Calculated properties

| formula | symmetry | method | net magnetic moment μ [μ_B/atom] |
|---|---|---|---|
| rhombohedral SnCo3PtS2 | R-3m, rhombohedral | DFT (PBEsol) | 0.38 |